DFT results

the encounter complex for gas-phase conversion of ScBr3 and SiH2I2 into ScBr2I and SiH2BrI by ligand exchange (spin multiplicity 1) was studied in PW6B95-D3(BJ)//ωB97X-D3(BJ) (remark: not checked against measurements), where its H(298 K) − ΣH(free reactants, 298 K) equals -76.3 kJ/mol.